Calculated properties

## H3O⁺-assisted hydrolysis of GeCl2(OH)–OGeH3 (a cluster mimicking GeO2) at the Ge–O bond in water, 3 additional explicit H₂O, etchant at 1 mol L⁻¹, associative reaction path
LC-ωPBE-D3(BJ)/SMD//B3LYP-D4 results
remark: this method missed its lab check; in ωB97M-V/SMD it lies below a neighboring minimum, so is no barrier from that side
ΔG‡(TS2, H transfer) measured from the separated reactants at 25 °C: 47.7 kJ/mol
G_rel of the 3rd TS (H transfer, T = 25 °C, zero at separated reactants): 46.8 kJ/mol

## amorphous HfO2 sandwiched between two W(110) electrodes, O atom (bonded to 2 Hf at 1.88 to 2.03 Å with an angle of 114°; 3.6 Å into the amorphous HfO2 from the electrode's outer plane) in a stack
LAK ΔSCF on r2SCAN geometries results
remark: atoms' shifts narrowly missed their lab check; one small model of the interface; the stack has a lower, rebuilt form; the shift's zero is unsure by a few tenths of an eV
O 1s BE shift (reference: mean peak position in amorphous HfO2, 3–5.5 Å from the metal): -0.21 eV

## gas-phase Zn(C2H5)2 + OH → Zn(CH3CH)(C2H5) + H2O abstraction transition state, on the doublet potential energy surface
ωB97X-D3(BJ) results
breaking C–H bond length: 1.40 Å
Mayer bond order of the breaking C–H bond: 0.48
bond-forming O···H distance: 1.25 Å
Mayer bond order (MBO) of the O–H bond being formed: 0.42

## polar Pca2₁ HfO2 containing Al on 6.25% of cation sites together with compensating O-site vacancies on 1.56% of O sites, all stresses relaxed to zero, one SQS model Hf30Al2O63, homogeneous (not domain-wall) switching with polar and spacer layers swapped
PBEsol results
remark: not checked against measurements; another path to the same state is lower
ferroelectric switching barrier: 75.4 meV per formula unit

## the aqueous cleavage of the Si-O bond of SiF3-OSiF3 (a cluster model of SiO2) by HF2⁻, 3 further explicit waters, etchant at 1 mol/L, associative path
LC-ωPBE-D3(BJ)/SMD//B3LYP-D4 results
remark: this method missed its lab check; the change with temperature is unreliable; rough, as its top isn't a saddle; a lower path may exist
common logarithm of the transition-state theory (TST) rate per bond per second in 1 molar etchant at 80 °C: 2.4

## HfZrO4 (Pc), La on Hf's site, polar orthorhombic phase, Hf and Zr in alternate (001) planes, charge 0, spin 1/2, about C1 symmetry, nucleus: O with 2 Hf at 2.05 to 2.13 Å and 1 Zr at 2.17 Å, 2.7 Å from the atom with the most spin
HSE06 results
remark: a lower, rearranged state exists; the defect's images may have set the spin's place
PAW-sphere p spin population of the atom: 0.031 electrons

## C (Fd-3m), Al on C's site
r2SCAN results
remark: the spin is unsure
unpaired-electron count n_unp at a net charge of +1: 2
unpaired-electron count n_unp at a net charge of 0: 1
unpaired-electron count n_unp at a net charge of -1: 0.0
local magnetic moment on the Al atom in charge state +1, within its PAW sphere: 0.11 μ_B
local magnetic moment on the Al atom in charge state 0, within its PAW sphere: 0.04 μ_B

## outward hopping of C atoms at the NiAl(110) surface with Al/Ni termination, C_sub → C_ads at 1.4 atoms nm⁻², minimum-energy sites, subsurface site taken within the first 2.15 Å
RPBE on rescaled rev-vdW-DF2 geometries results
remark: not checked against measurements
energy barrier for the entire pathway, neglecting zero-point vibrational energy: 0.03 eV